Q: What does r²SCAN+rVV10 give for a surface Ta atom (bonded to 5 N, and to As of the adsorbate; 0.6 Å below the adsorbate-free surface's top heavy atom; one of 2 alike) beside reacted AsH3 (split into AsH2 (on Ta) and H (on Ta)) on uncovered, distorted (100) face of TaN in its cubic phase (θ = 0.65 nm⁻²) (remark: the thin slab distorts; the surface is metastable, as it has a lower form; other products may be lower)?
A: The minimum Ta–N bond length is 2.19 Å, the max. Ta-N bond distance is 2.36 Å and the Ta–As bond length to the adsorbate is 2.69 Å.

Q: What does r²SCAN+rVV10 give for a Ta atom (bonded to 5 N, and to O of the surface) of intact adsorbed Ta(NMe2)5 on OH-terminated m-HfO$_{2}$(-111) (terminal OH: 2.3 nm⁻², bridging OH: 2.3 nm⁻²) (θ = 0.76 nm⁻²) (remark: at best metastable, as a reacted form is lower)?
A: The minimum Ta–N bond length is 2.00 Å, the max. Ta-N bond distance is 2.15 Å, the distance from adsorbate Ta to the bonded surface O atom is 2.29 Å and the Δz above the uppermost heavy atom of the adsorbate-free surface is 2.4 Å.

Task: estimate the r²SCAN+rVV10 result for a Ta atom (in C12H29N3Ta; bonded to 3 N, and to 2 Si and Ti of the surface) of reacted Ta(NtBu)(NEt2)3 (split into C12H29N3Ta (on Si and Ti) and C4H10N (on Si and Ti)) on bare C54-phase TiSi$_{2}$(001) (θ = 0.64 nm⁻²) (remark: the thin slab distorts; the surface is metastable, as it has a lower form; other products may be lower).
Answer: minimum Ta–N bond length 1.80 Å, max. Ta-N bond distance 2.19 Å, shortest Ta–Si_surf bond distance 2.68 Å, maximum bond length r$_{max}$(Ta–Si_surf) 2.72 Å, distance from adsorbate Ta to the bonded surface Ti atom 3.32 Å and Δz above the uppermost heavy atom of the adsorbate-free surface 2.3 Å

Task: estimate the r²SCAN+rVV10 result for a Ta atom (in a molecule with no bond to the surface; bonded to 5 N) of intact adsorbed Ta(NMe2)5 on amorphous SiO$_{2}$ bearing 4.1 OH groups per square nanometer (θ = 0.69 nm⁻²) (remark: one small patch, and a learned potential made the glass; the surface is metastable, as it has a lower form; at best metastable, as a reacted form is lower).
Answer: minimum Ta–N bond length 2.01 Å, max. Ta-N bond distance 2.06 Å and Δz above the uppermost heavy atom of the adsorbate-free surface 1.6 Å